First-principles data

At the WC level, the Y-Ru compound YRu in Pm-3m (-2.25% axial strain in the [111] direction) shows an electronic DOS in a window of about ±0.2 eV centered on the Fermi energy of 0.866 states/eV per atom, a ⟨vF⟩ of 5.476 10⁵ m/s, a strain energy per atom of 3.478 meV atom⁻¹ and a uniaxial normal stress (compression negative) of -2.850 GPa.
According to HSE06, Ba2Sr4N3H3 in C2/m (+1.5% biaxial strain in the (010) plane) has a longest center-to-vertex distance in the N coordination polyhedron of 2.695 angstrom and a (010) out-of-plane strain of -0.645 %.
At the r2SCAN level, the Sr-Au-Ga compound SrAuGa6 in P4/mmm shows a calculated density of 7.237 g/cm^3, a mean NN distance of 2.691 angstrom, an a of 4.518 angstrom, a lattice constant c of 7.901 angstrom and an average distance from the Au site to its 8 nearest neighbors of 2.646 angstrom.
At the PET-OMat-S (machine-learned potential) level, Rb2K2ZnP2 (rubidium potassium zinc phosphide) in R-3m shows an average volume per atom of 37.2 A^3/atom.
According to PBEsol, W2GaC (tungsten gallium carbide) in R-3m (in the unit cell of Nb2GaC) has a second-order elastic constant C44 of -51.03 GPa.
According to LDA, HfCr2N (hafnium chromium nitride) in Cmmm has a theoretical bandgap of 0.00 eV.
According to HSE06, the Ca-Rh-Ga compound CaRh3Ga2 in P6/mmm (remark: without LO-TO splitting) has a highest phonon wavenumber at q = 0 (without LO–TO splitting) of 288 cm-1.
According to SevenNet-0 (machine-learned potential), Ga5P2BiSb2 in R3m has an incompressibility of 44 GPa.
At the PET-OMat-S (machine-learned potential) level, Cu3SrGe4O12 in Im-3 ((001) in-plane biaxial strain of +2%) shows a strain energy per atom of 9.179 meV atom⁻¹ and an average in-plane stress (σxx + σyy)/2 (tensile > 0) of 7.077 GPa.
At the PET-OMat-S+D3(BJ) (machine-learned potential) level, C6H15N3O7 in P21 (at 3 GPa) (remark: without LO-TO splitting) shows a highest phonon wavenumber at q = 0 (without LO–TO splitting) of 3373 cm-1.
At the r2SCAN level, NbRbCs2OF5 in I4mm ((100) in-plane biaxial strain of -1%) shows an average volume per atom of 20.6 A^3/atom.
At the TPSS level, Hf2SiGeO8 in I-4m2 shows a theoretical bandgap of 4.63 eV.
According to SevenNet-l3i5 (machine-learned potential), VNi5 in F-43m has a polycrystalline P-wave velocity of 5.722 km s⁻¹, a vt (polycrystal) of 2.964 km s⁻¹ and a θD from the mean sound velocity of 439.5 K.
At the r2SCAN+SOC level, gamma-brass In4Au9 ((001) in-plane biaxial strain of +1.5%) shows an electronic DOS in a window of about ±0.4 eV centered on the Fermi energy of 0.229 states/eV per atom.
According to rev-vdW-DF2, Pt3NiS8 (platinum nickel sulfide) in R-3m ((10-10) in-plane biaxial strain of +0.8%) (remark: doubtful: the gap is so narrow that the bands may be crossed or inverted) has a theoretical bandgap of 0.11 eV.
At the MACE-MPA-0 (machine-learned potential) level, the Ta-W compound TaW8 in I4/mmm shows a formation energy per atom of -0.05 eV per atom.